Calculated properties

Task: estimate the r²SCAN result for a (100)-oriented surface of CaNbO3 (space group Pnma).
Answer: surface energy σ 1.43 J m-2

Task: estimate the r²SCAN result for a (100)-oriented surface of Ba3MgO4 (space group Amm2).
Answer: surface energy σ 0.17 J m-2

Task: estimate the r²SCAN result for the (100) surface of Ta4NiGa (space group P4/mcc) (no spin).
Answer: surface energy σ 2.89 J m-2

Q: What does r²SCAN give for a (001)-oriented surface of MnNi2 (space group I41/amd)?
A: The surface energy σ is 2.11 J m-2.

Q: What does r²SCAN give for a (20-21)-oriented surface of CRhV2 (space group P63/mmc)?
A: The surface energy σ is 2.50 J m-2.

Q: What does r²SCAN give for a (001)-oriented surface of Ba3In2O6 (space group I4/mmm)?
A: The surface energy σ is 0.67 J m-2.

Task: estimate the r²SCAN result for the (13-3) surface of MgZn2Te3 (space group Cc).
Answer: surface energy σ 0.33 J m-2

Task: estimate the r2SCAN+rVV10 result for a (20-1)-oriented surface of Cl2GeI2 (space group C2/c).
Answer: surface energy σ 0.11 J m-2